DFT results

an nitrogen vacancy in a TaN(001)/a-Al2O3/TaN(001) electrode stack (in the electrode, 4.4 Å from interface 1, coordinated by 6 Ta, 8.0×10¹³ cm⁻²) was studied in LAK (remark: one site in one model; includes a wider rearrangement of the stack; not checked against measurements), where its E_f at the electrode's EF (N2 molecule reference) equals -0.06 eV.
Within RPBE ΔSCF on r2SCAN+rVV10 geometries, a surface O atom (bonded to 3 Ru, and to Ru of the adsorbate; 0.2 Å above the adsorbate-free surface's top heavy atom) beside the adsorbed product of the step RuCp2 → Ru(C5H5)* + C5H5* on (0001) face of ruthenium with 25% of its hcp hollows filled by oxygen in a 2×2 superstructure (at a coverage of 0.99/nm²) (remark: its lab check passed, but had no case like this; the product may have lower forms) is found to have an O 1s binding energy (referenced to the Fermi level, calibrated to one measured line) of 530.99 eV.
gaseous CrF (name: chromium monofluoride) was studied in ωB97M-V//ωB97X-D3(BJ) (remark: not checked against measurements), where its ionization energy without geometry relaxation equals 8.07 eV, its IE_ad equals 7.99 eV, its E(neutral) − E(anion) with both at the neutral equilibrium geometry equals 0.89 eV, its adiabatic electron affinity equals 0.91 eV and its VDE of the anion equals 0.94 eV.
interstitial H in non-crystalline In-Zn oxide of metal ratio In:Zn = 2:1 (Fermi level at the conduction band edge, relative to ½H2) was studied in DFT-r2SCAN (remark: a learned potential made the glass; not checked against measurements; some of its traps are shallow in r2SCAN, and may ionise in a larger cell), where its standard deviation of the formation energy over sites, charge state -1 equals 0.53 eV and its SD over sites of the formation energy E_f in the -1 charge state (non-hydride configurations excluded at -1) equals 0.38 eV.
Within transition-state theory on ωB97M-V//r2SCAN+rVV10, the reaction [C11H19O2]* + Mo(CO)6 → [C11H19O2]Mo(CO)5* + CO at a full inhibitor layer of 2,2,6,6-tetramethyl-3,5-heptanedione (enol) (bound by Hthd + OH* → C11H19O2* + H2O; 1.8 per nm²), less one molecule per cell, on amorphous Al2O3 with 7.2 OH/nm² (cell footprint 1.11 nm², gas pressure set to 10 Pa) (remark: not checked against measurements; one patch of a glass that a learned potential made; the slab has a lower form; with estimated vibrations) is found to have a log10(net TOF / s⁻¹) at 150 °C, without competing reactions of -14.7, a log10(net TOF / s⁻¹) at 250 °C, without competing reactions of -12.1 and a log10(net TOF / s⁻¹) at 350 °C, without competing reactions of -10.2.
the TaSi2(10-12) slab with one Sn atom substituted at the Ta site 0.8 Å below its Si-terminated surface (Sn does not stay on-site when relaxed) was studied in rev-vdW-DF2 (remark: this method missed its lab check on pure metals; reference state: metastable, as a structure with a displaced host atom lies lower), where its ΔE_seg (this site minus the equivalent site at 4.2 Å depth) equals -3.26 eV.
Al substituting for Co at the coincidence interface of Si-terminated CoSi2(111) with β-Si3N4(0001) (area per solute 0.49 nm², supercell with 4:1 surface cells, rotation angle 0°, in-plane strains in Si3N4 of -1.2% and -1.2%) was studied in DFT-r2SCAN (remark: not checked against measurements; an idealized interface, with no sites tried inside the Si3N4), where its E_seg,min (from a substitutional site in bulk CoSi2, negative if bound) equals -1.18 eV.
Within rev-vdW-DF2, SiH3 overlayer on Mo(111) (surface cell area 1.2 nm²) (remark: lies above a mixture of thinner and denser layers in rev-vdW-DF2) is found to have a work function of the adsorbate-covered surface at 4.2 per nm² of 4.30 eV and an average net Bader charge on each adsorbate at 4.2 nm^-2 of -0.61 e.
Within PBE0-D3(BJ)//ωB97X-D3(BJ), electron-impact ion-pair formation from gas-phase TaOF2 giving TaOF⁺ and F⁻ (remark: not checked against measurements) is found to have a 0 K thermochemical threshold energy of 11.53 eV.
Boron substituting for tellurium (B_Te) in alpha-molybdenum(IV) telluride was studied in r2SCAN+rVV10 with HSE06 band edges (remark: a further charge may be stable), where its q_max (stable charge states) equals 0.00 e and its lowest stable charge state equals -1 e.
Within DFT-r2SCAN, an O atom (bonded to 3 In and 1 Ga; 3.48 Å from the defect) at an O vacancy holding one H (charge -1; as H on metal; the missing O was bonded to 3 In and 1 Ga; nearest metals Ga at 1.4 Å, In at 2.0 Å, In at 2.5 Å, In at 3.6 Å and Ga at 3.9 Å) in a-InGaZnO (In:Ga:Zn = 3:1:1) (remark: such values missed their lab check; a learned potential made the glass; metals trap two of the electrons, and in HSE06 such forms are almost never as stable as charge +1) is found to have a ¹⁷O C_Q of 1.99 MHz and an EFG asymmetry parameter η of 0.62.
Within r2SCAN-D4//rev-vdW-DF2, solid Y(C5Me5)2(C6H8N) (C6H8N has SMILES Cc1ccc(C)[n-]1) (P21/c phase, molecular solid, 4 formula units in each primitive cell) (remark: the same calculation in rev-vdW-DF2 missed its lab check on differences between like compounds) is found to have an electronic sublimation energy (no vibrational corrections) of 132.7 kJ/mol, a Δ_subH at 298 K (approximated by static Δ_subE − 2RT) of 127.7 kJ/mol and a D4 London dispersion contribution to the sublimation energy (no vibrations) of 90.7 kJ/mol.
the dissociative attachment process e + FeF2(CO) → F + FeF(CO)⁻ in the gas phase was studied in ωB97M-V//ωB97X-D3(BJ) (remark: not checked against measurements; spin-contaminated), where its 0 K thermochemical threshold energy equals 3.75 eV.
gaseous MnF was studied in PBE0-D3(BJ), where its energy of the broken-symmetry quintet relative to the septet equals 64.5 kJ/mol.
Within ωB97M-V//ωB97X-D3(BJ), the gas-phase dissociative electron attachment e⁻ + Ru(MeCp)(NH2) → Ru(NH2)⁻ + MeCp (remark: not checked against measurements; a ground state's spin is unsure; spin-contaminated) is found to have a 0 K thermochemical threshold energy of 3.64 eV.
Within HISS, selenium substituting for oxygen (Se_O) in α-quartz silicon(IV) oxide (net magnetization 1 μB (q = -1), 0 μB (q = -2), metastable geometry for q = -2) (remark: one charge is never the lowest (negative U); it has rearranged away from the named sites; one vibration describes it poorly; such values missed their lab check) is found to have a mean number of phonons emitted (Huang–Rhys factor) on relaxing in charge state -1 from the charge -2 geometry of 140, an accepting-mode phonon energy ħΩ for charge state -1, along the -1/-2 configuration coordinate of 21 meV, a mean number of phonons emitted (Huang–Rhys factor) on relaxing in charge state -2 from the charge -1 geometry of 75, an accepting-mode phonon energy ħΩ for charge state -2, along the -1/-2 configuration coordinate of 22 meV and a photoluminescence linewidth at 0 K for recombination of a valence-band hole with the defect in charge state -2 of 0.51 eV.
A surface Si atom (bonded to 2 Si, and to 2 F of the adsorbate; 1.1 Å above the adsorbate-free surface's top heavy atom) beside reacted SF4 (split into F2S (on Si) and 2 × F (on Si)) on Si(100)-(2×1) with two H atoms per dimer, one at each end (at a coverage of 0.85/nm²) was studied in HSE06 ΔSCF on r2SCAN+rVV10 geometries (remark: its lab check passed, but had no case like this; other products may be lower), where its Si 2p3/2 XPS binding energy referred to the vacuum level of the surface before adsorption and calibrated to a single measured peak equals 106.23 eV and its Si 2p3/2 BE shift from the substrate signal equals 2.31 eV.
Within LAK on r2SCAN geometries, an O atom (of a hydroxyl; neighbours Ga at 1.92 Å (which has 4 O), Zn at 2.01 Å (4 O); H at 0.985 Å; 0.99 Å from the defect) at interstitial H (charge -1; as a hydroxyl; nearest metals Ga at 2.4 Å, Zn at 2.5 Å, Zn at 2.5 Å, Zn at 2.6 Å and Zn at 3.0 Å) in a-Ga-Zn-O (cation ratio Ga:Zn = 1:5) (remark: such values missed their lab check; a learned potential made the glass; it may ionize in a larger cell; metals trap two of the electrons, and in HSE06 such forms are almost never as stable as charge +1; includes a lasting rearrangement of the glass) is found to have a ¹⁷O C_Q of -5.33 MHz and an EFG asymmetry parameter η of 0.58.
Within ωB97X-D3(BJ), gaseous Ge(OH)(hfac)⁻ (doublet, anion of: (hexafluoroacetylacetonato)(hydroxo)germanium) is found to have a zero-point vibrational energy (ZPVE) of 2.145 eV.
Within optB88-vdW//rev-vdW-DF2, a layer of Mo adatoms on the Si-terminated (10-11) surface of hexagonal MoSi2 (surface cell area 1.07 nm²) (remark: not checked against measurements; the surface itself rearranges; at best metastable in rev-vdW-DF2; lies above a mixture of thinner and denser layers in rev-vdW-DF2; may be far too high, as forms that rebuild the surface were set aside) is found to have a mean energy of formation per adsorbate from Mo(s) at 11.2 per nm² of 0.75 eV and a mean energy of formation per adsorbate from Mo(s) at 13.1 per nm² of 0.73 eV.
Within DFT-PBEsol, layered hexagonal phase of GaN containing magnesium at 12.5% and hafnium at 12.5% of the cation sites, constrained to stay flat (stress-free, Ga36Mg6Hf6N48 SQS supercell, one configuration) (remark: not checked against measurements) is found to have an energy relative to the wurtzite phase of 259.7 meV per formula unit.
Within transition-state theory on r2SCAN+rVV10, the reaction O-H* + MoCl5 → O-MoCl4* + HCl at a full inhibitor layer of butanethiol (bound by BuSH + OH* → C4H9S* + H2O; 3.0 per nm²) on hydroxylated monoclinic ZrO2(-111), with 4.5 bridging OH per nm² (1.33 nm² cell, gas at 10 Pa) (remark: not checked against measurements; from a constrained structure, not a true saddle; with estimated vibrations) is found to have a log10 of the forward prefactor in s⁻¹ at 400 °C, with the adsorbed state as the initial state of 13.6 and a log10 of the first-order rate constant for reaction of the adsorbed species, in s⁻¹, at 400 °C of -0.1.
Within DFT-r2SCAN, interstitial P in zinc-blende GaP [F-43m] (charge +1, atom: P with 1 P at 2.19 Å and 3 Ga at 2.35 to 2.45 Å, bonded to the defect's own P) is found to have a net Bader charge on P in the ground state of -0.58 e and a defect-induced change in the Bader charge on phosphorus of 0.22 e.
Within rev-vdW-DF2, the reaction 15/4 [AlH(CH3)2]2(g) + TiI4(g) → Al3Ti(s) + 4 Al(CH3)2I(g) + 1/2 AlH2(CH3)(g) + 13/2 CH4(g) (remark: this method missed its lab check, putting depositions too far uphill) is found to have a ΔE_rxn (electronic) of -2.88 eV, a Gibbs free energy of reaction at 200 °C and 1 bar partial pressure of each gas of -6.33 eV, a Gibbs free energy of reaction at 300 °C and 1 bar partial pressure of each gas of -7.10 eV and a Gibbs free energy of reaction at 400 °C and 1 bar partial pressure of each gas of -7.84 eV.